Compound  Space group  Case  Theory  Remark  Result
GeAsSe  Pnna  O incorporated on the Se sublattice  r2SCAN+rVV10  -  oxygen Bader net charge at a total defect charge of 0 -1.21 e; oxygen Bader net charge at a total defect charge of -2 -1.23 e
TaC  Fm-3m  H trapped at a vacancy of Ta  PBEsol on rescaled r2SCAN geometries  not checked against measurements  log10 of the vacancy concentration per host atom required to trap 50% of the H at 100 °C -26.3; log10 of the vacancy concentration per host atom required to trap 50% of the H at 400 °C -14.9; log10 of the vacancy concentration per host atom required to trap 50% of the H at 800 °C -9.6
the product complex of the gas-phase ligand exchange MoF6 + AlH(CH3)2 → MoHF5 + Al(CH3)2F  -  singlet  PW6B95-D3(BJ)//ωB97X-D3(BJ)  not checked against measurements  H_rel (298 K, separated reactants as zero) -220.8 kJ mol⁻¹
GaSb  -  Cl interstitial, chemical potentials referenced to the elemental phases  HSE06  an unsure finite-size correction; a lower state may be missing; not converged with the cell's size; not checked against measurements  charge-state +1 formation energy (E_F at the VB maximum) 0.81 eV
C in place of one Ir atom 4.4 Å below the Ir(111) surface  -  C relaxes off the site  rev-vdW-DF2  this method missed its lab check on pure metals  ΔE for host + CH4(g) → host with C in place of one Ir + 2 H2(g) + Ir(s) 4.57 eV
non-crystalline InGaZnO4  -  O atom (neighbours Zn at 1.94 Å (which has 4 O), Zn at 2.04 Å (4 O), In at 2.16 Å (5 O), In at 2.17 Å (6 O); 3.98 Å from the defect) at an O vacancy (charge 0; the missing O was bonded to 1 In, 1 Ga and 1 Zn; nearest metals Zn at 1.6 Å, Ga at 1.9 Å, In at 1.9 Å, Ga at 2.6 Å and Ga at 3.0 Å), 1 eV broadening, energies calibrated against the measured ZnO peak  LAK with a full core hole on r2SCAN geometries  not checked against measurements; a learned potential made the glass  X-ray absorption cross-section σ at O K-edge peak 1 of 3 0.98 Mb; σ_abs at O K-edge peak 2 of 3 0.78 Mb; peak absorption cross section σ_peak at the oxygen K edge (3rd peak out of 3) 0.55 Mb
monoclinic (P21/c) Hf0.5Zr0.5O2 with Si on 6.25% of the cation sites  -  stress-free, one quasi-random Hf15Zr15Si2O64 cell  HSE06 on r2SCAN+rVV10 geometries  not checked against measurements  highest occupied energy level vs. that of the polar Pca2_1 polymorph, aligned on the anions -0.03 eV; conduction band minimum relative to that of the polar Pca21 phase (aligned at the anions) -0.07 eV
(314) twin boundary in WSi2 with the C11b structure  -  -  r2SCAN  -  distance from the centre of the largest interstitial void to the nearest atomic nucleus 2.12 Å
monoclinic Ga2O3  -  C incorporated on the O sublattice, charge +1, spin 1/2, on the O site with 3 Ga at a mean 1.87 Å, about Cs symmetry, nucleus: O with 4 Ga at 1.83 to 2.10 Å, 2.72 Å from the atom with the most spin, mean of 2 alike  HSE06  this charge is never the stable one  a_iso(¹⁷O) -13.4 MHz; ¹⁷O axial hyperfine parameter b with A∥ = a + 2b -7.52 MHz; ¹⁷O nuclear quadrupole coupling e²Qq/h -2.57 MHz; asymmetry of the EFG tensor 0.13; Voronoi spin population of the atom 0.043 electrons; net s-electron spin within the atom's projector augmented-wave sphere 0.002 electrons
the gas-phase dissociation SiF3(NH3)⁺ → SiF3 + NH3⁺  -  -  ωB97M-V//ωB97X-D3(BJ)  not checked against measurements  ΔE_diss(0 K) 5.15 eV
fourth transition state in the aqueous cleavage of the Ge-Ge bond of Ge(GeH3)F2-GeH3 (a cluster model of germanium) by F⁻  -  3 further explicit waters, etchant at 1 mol/L, associative path; at this point: H transfer  ωB97M-V/SMD//B3LYP-D4  -  IAO-derived charge of the germanium center 1.46 e; IAO charge q(Ge) of the leaving atom -0.14 e
surface-aminated monoclinic HfO2(001) with 3.8 × 10¹⁴ bridging NH2/cm² and 3.8 × 10¹⁴ bridging OH/cm², after adsorption of 5.7 × 10¹⁴ HF/cm²  -  1.05 nm^2 surface supercell  r2SCAN+rVV10  a rebuilt layer, which a real surface needn't reach; from a provisional projection; the starting surface has a lower form  mean ICOHP of the intact Hf–O back bonds before modification, for surface Hf bonded to 1 F of the added atoms -4.40 eV; post-modification mean ICOHP of surviving back bonds to O at surface Hf bonded to 1 added F -4.56 eV
4H-SiC  -  N interstitial, 4H polytype, charge 0, spin 1/2, about Cs symmetry, nucleus: C with 4 Si at 1.84 to 1.89 Å, 3.83 Å from the atom with the most spin  DD-PBE0 on HSE06 geometries  -  A_iso(¹³C) 13.1 MHz; b(¹³C) (where A∥ = a + 2b) 1.78 MHz; Voronoi spin population of the atom 0.016 electrons
amorphous Si46N32C26H28 (SiCN:H, [H] = 21 at.%)  -  one Ne atom, static structure, most stable location in one simulation box, center-to-nearest-atom distance in undisturbed glass: 2.34 Å, shortest contact: Ne···H 2.35 Å  r2SCAN+rVV10  the glass is a bond-switching model; bonds of the glass change; counted from a lower form of the glass  net Bader charge of the neon atom -0.02 e; largest single-atom displacement of the glass network 0.58 Å; strain energy of the glass network 0.00 eV
reaction AlCpI2* → AlI2* + (Cp)* on Al/Co-terminated CoAl(110)  -  -  harmonic transition-state theory on r2SCAN+rVV10//rev-vdW-DF2  the same calculation in rev-vdW-DF2 missed its lab check on barriers; a bond is so stretched that an adsorbate may be little more than its pieces; the energy of spin polarization is rev-vdW-DF2's; the barrier may be far too high, as the path may not begin at the reactant's lowest pose; only an estimate, as no saddle converged; the slab's lower magnetic state isn't used  300 °C reverse rate constant per site at unit coverages, log10(k/s⁻¹) 8.9
gas-phase dissociation ZnEt(NH2)⁺ → ZnEt⁺ + NH2  -  -  ωB97M-V//ωB97X-D3(BJ)  not checked against measurements  ΔE_diss(0 K) 1.95 eV